| formula | symmetry | system | theory | result |
|---|---|---|---|---|
| Hf$_2$GaC | R$\bar{3}$m | - | PBEsol | density of states N(E) averaged over approximately E$_F$ ± 0.4 eV 0.302 states/eV per atom |
| NiCu3 | I4/mmm | - | BLYP | density of states N(E) averaged over approximately E$_F$ ± 0.4 eV 0.471 states/eV per atom |
| TiCo2Al2 | R3m | - | TM | density of states N(E) averaged over approximately E$_F$ ± 0.4 eV 0.928 states/eV per atom; near-E$_F$ spin polarization -20.43 %; largest on-site spin moment 0.833 μB |
| vanadium disulfide | P$\bar{3}$m1 | - | vdW-DF-cx | density of states N(E) averaged over approximately E$_F$ ± 0.4 eV 0.610 states/eV per atom |
| ordered LaNiSn$_{0.5}$Si$_{0.5}$N | P4mm | 1 + 1 superlattice | r2SCAN-L | density of states N(E) averaged over approximately E$_F$ ± 0.4 eV 0.422 states/eV per atom |
| TaSeS | R$\bar{3}$m | 2 + 2 superlattice | LDA | density of states N(E) averaged over approximately E$_F$ ± 0.4 eV 0.498 states/eV per atom |
| Pt$_3$Mg$_2$In | P4/mmm | - | r2SCAN+D3(BJ)-ATM | density of states N(E) averaged over approximately E$_F$ ± 0.4 eV 0.263 states/eV per atom |
| Ba$_2$MgZnN | P4/mmm | - | EV93 | density of states N(E) averaged over approximately E$_F$ ± 0.4 eV 0.675 states/eV per atom |